PdSBr2 (No. 2); hybrid DFT (HSE06); computed direct band gap 2.35 eV; computed band gap with SOC 2.13 eV
MnPO4 (No. 62); hybrid DFT (HSE06); computed direct band gap 2.55 eV
LiGeBS4 (I-4); hybrid DFT (HSE06); computed direct band gap 4.09 eV; computed band gap with SOC 3.67 eV
Tl3PuSb2S6 (P-1); hybrid DFT (HSE06); computed direct band gap 1.82 eV